{"formula": "tetragonal AuAg", "sg": "I41/amd", "case": "starting space group Fddd", "xc": "WC", "electronic DOS in a window of about ±0.2 eV centered on the Fermi energy [states/eV per atom]": 0.261, "average vF [10⁵ m/s]": 12.20, "total energy with respect to the I41/amd structure [meV/atom]": 0.000}
{"formula": "monoclinic ZrTi3Si3Ge", "sg": "Pm", "xc": "SG4", "electronic DOS in a window of about ±0.2 eV centered on the Fermi energy [states/eV per atom]": 0.369}
{"formula": "Cd4Pd2GaAl", "sg": "P-6m2", "xc": "PBEsol", "electronic DOS in a window of about ±0.2 eV centered on the Fermi energy [states/eV per atom]": 0.224}
{"formula": "hexagonal ZnAu2Ga", "sg": "P63/mmc", "case": "cell parameters taken from MgAu2Ga", "xc": "MN12-L", "electronic DOS in a window of about ±0.2 eV centered on the Fermi energy [states/eV per atom]": 0.205}
{"formula": "NiAs-type NbS", "sg": "P63/mmc", "case": "at 2.5 GPa", "xc": "LDA", "electronic DOS in a window of about ±0.2 eV centered on the Fermi energy [states/eV per atom]": 0.631, "average vF [10⁵ m/s]": 5.345}
{"formula": "simple cubic P", "case": "at 2.5 GPa", "xc": "HSE06+D3(BJ)", "electronic DOS in a window of about ±0.2 eV centered on the Fermi energy [states/eV per atom]": 0.243, "average vF [10⁵ m/s]": 18.94}
{"formula": "cubic PdAuSn", "sg": "F-43m", "xc": "vdW-DF-C09", "electronic DOS in a window of about ±0.2 eV centered on the Fermi energy [states/eV per atom]": 0.470, "average vF [10⁵ m/s]": 9.243}
{"formula": "rhombohedral RuNiGe2Si2", "sg": "R-3m", "xc": "r2SCAN", "electronic DOS in a window of about ±0.2 eV centered on the Fermi energy [states/eV per atom]": 0.366}
{"formula": "orthorhombic NbMoB2", "sg": "Amm2", "xc": "PBEsol", "electronic DOS in a window of about ±0.2 eV centered on the Fermi energy [states/eV per atom]": 0.385, "average vF [10⁵ m/s]": 5.568}
{"formula": "Y2BiO2", "sg": "I4/mmm", "xc": "LDA", "electronic DOS in a window of about ±0.2 eV centered on the Fermi energy [states/eV per atom]": 0.119}
{"formula": "ScTi2In3", "sg": "Cmmm", "case": "on the lattice of ScZr2In3", "xc": "MGGAC", "electronic DOS in a window of about ±0.2 eV centered on the Fermi energy [states/eV per atom]": 0.949}
{"formula": "tetragonal ScRhPtSn", "sg": "I-4m2", "xc": "WC", "remark": "doubtful: the average over energy may be far from the value at the Fermi level itself, and can even change the other way", "electronic DOS in a window of about ±0.2 eV centered on the Fermi energy [states/eV per atom]": 0.445}